First-principles data

the gas-phase dissociative ionization e⁻ + Mg(vinyl)2 → Mg(vinyl)⁺ + C2H3 + 2 e⁻ was studied in CCSD(T)//ωB97X-D3(BJ) (remark: not checked against measurements), where its thermochemical threshold energy at 0 K equals 9.80 eV.
Within CCSD(T)//ωB97X-D3(BJ), the gas-phase dissociative electron attachment e⁻ + SnH2Br2 → SnH2Br⁻ + Br (remark: not checked against measurements) is found to have a thermochemical threshold energy at 0 K of 0.67 eV.
the gas-phase dissociative ionization e⁻ + AlHMe2 → AlMe2⁺ + H + 2 e⁻ was studied in PBE0-D3(BJ)//ωB97X-D3(BJ) (remark: not checked against measurements), where its thermochemical threshold energy at 0 K equals 9.61 eV.
Within r²SCAN-D4//ωB97X-D3(BJ), the gas-phase EI fragmentation pathway MoF₂(OH) + e⁻ → MoF(OH) + F⁺ + 2e⁻ (remark: not checked against measurements) is found to have a thermochemical threshold energy at 0 K of 23.06 eV.
the gas-phase ion-pair formation e⁻ + CoCp(PH3) → CoCp⁻ + PH3⁺ + e⁻ was studied in PBE0-D3(BJ)//ωB97X-D3(BJ) (remark: not checked against measurements; a structure keeps a stray imaginary mode), where its thermochemical threshold energy at 0 K equals 10.52 eV.
the gas-phase dissociative electron attachment e⁻ + GaMe(CF3) → Ga(CF3)⁻ + CH3 was studied in CCSD(T)//ωB97X-D3(BJ) (remark: not checked against measurements), where its thermochemical threshold energy at 0 K equals 0.65 eV.
Within CCSD(T)//ωB97X-D3(BJ), the dissociation of an isolated CClBrI₂ molecule into CClI₂ and Br⁻ upon capture of a free electron (remark: not checked against measurements) is found to have a thermochemical threshold energy at 0 K of -1.07 eV.
Within PBE0-D3(BJ)//ωB97X-D3(BJ), the gas-phase dissociative ionization e⁻ + SiF3(NEtMe) → SiF2(NEtMe) + F⁺ + 2 e⁻ (remark: not checked against measurements) is found to have a thermochemical threshold energy at 0 K of 24.14 eV.
Within B2GP-PLYP-D3(BJ)//ωB97X-D3(BJ), gas-phase negative ion formation via e⁻ + TaCl₅(OH₂) → TaCl₄(OH₂)⁻ + Cl (remark: not checked against measurements) is found to have a thermochemical threshold energy at 0 K of 2.20 eV.
the dissociation of an isolated InI₃ molecule into InI₂ and I⁻ upon capture of a free electron was studied in CCSD(T)//ωB97X-D3(BJ) (remark: not checked against measurements), where its thermochemical threshold energy at 0 K equals -0.41 eV.
Within B2GP-PLYP-D3(BJ)//ωB97X-D3(BJ), the gas-phase dissociative electron attachment e⁻ + Rh(EtCp)(cod) → Rh(EtCp)⁻ + cod (cod: 1,5-cyclooctadiene) (remark: not checked against measurements) is found to have a thermochemical threshold energy at 0 K of 3.66 eV.
the gas-phase dissociative electron attachment e⁻ + SiFI3 → SiFI2⁻ + I was studied in PBE0-D3(BJ)//ωB97X-D3(BJ) (remark: not checked against measurements), where its thermochemical threshold energy at 0 K equals -0.03 eV.